## V3Cr (Immm, No. 71)
PET-OMat-S (machine-learned potential) results
bulk modulus: 187 GPa

## Sr2PdAuZn2 (Pmc21, No. 26)
GGA-PBEsol results
bulk modulus: 60 GPa